Calculated properties

* hexagonal WSiC2 (P6_3mc), neutral Si vacancy, 32-atom simulation cell: PBEsol density of states within about 0.4 eV of the Fermi energy 0.348 states/eV per atom
* LiCrSSe (R3m), (11-20) surface, 7.2 Å film: vdW-DF-cx largest on-site spin moment 3.038 μ_B
* monoclinic Ti8Si7Ge (C2/m), neutral Si vacancy (site 4 of 5), 32-atom simulation cell: PBEsol mean outward NN displacement Δr around the defect -0.014 angstrom, largest displacement of a host atom 0.063 angstrom
* monoclinic Si3Ge2C7 (Cm): PBEsol density of states within about 0.4 eV of the Fermi energy 0.128 states/eV per atom
* orthorhombic Ge2PBr (Pmn2_1): PBE hole effective mass (harmonic mean over directions) 0.424 mₑ
* orthorhombic BeCd2SSe2(010) surface (Imm2), film thickness 18.4 Å: PBE electron affinity 4.17 eV
* InGa2P2As (Imm2): PBEsol+D3(BJ) hole effective mass (harmonic mean over directions) 0.135 mₑ
* hexagonal tantalum vanadium nitride TaVN2(11-20) surface (P-6m2), film thickness 7.1 Å: r2SCAN (remark: doubtful) total magnetic moment per atom 0.20 μB per atom
* tetragonal titanium ruthenium germanide TiRuGe(001) surface (P4/nmm), film thickness 18.2 Å: PBEsol mean NN distance 2.581 angstrom, slab thickness d between the centres of the outermost atoms 15.50 angstrom, smallest interatomic separation 2.549 angstrom
* tetragonal sodium lutetium oxide NaLuO2 (I4_1/amd): PBE bulk modulus 108 GPa
* germania, (001) film, slab thickness of about 7 Å: PBE ionisation energy 7.07 eV
* monoclinic Al2PAs (Cm): PBE (remark: doubtful) average electron effective mass 0.33 mₑ